PBEsol predicts that monoclinic BaCaV2O7 (C2) has an energy of formation of -2.82 eV per atom. PBEsol gives SrRuFeO6 (P-31c) (remark: doubtful) an energy of formation of -1.61 eV per atom. MACE-MPA-0 (machine-learned potential) predicts that SnNiIr<sub>2</sub> (P4/mmm) has an energy of formation of -0.05 eV per atom. BLYP predicts that Al<sub>5</sub>Ni<sub>4</sub>Pt (P4/m) (remark: doubtful: it includes the strain energy of another functional's geometry) has an energy of formation of -0.70 eV per atom. LDA predicts that KO<sub>3</sub>Br (P2<sub>1</sub>/m) (remark: doubtful: it includes the strain energy of another functional's geometry) has an energy of formation of -0.86 eV per atom. In the lab, KO3Br (R3m) shows a formation enthalpy of -360.2 kJ/mol (298 K). BEEF-vdW gives TaSe<sub>2</sub> (R-3m) an energy of formation of -0.74 eV per atom. PBEsol predicts that Sn2OF2 (P42/nmc) has an energy of formation of -1.87 eV per atom. r2SCAN predicts that Pt<sub>2</sub>TaSe<sub>4</sub>STe (Cm) has an energy of formation of -0.50 eV per atom.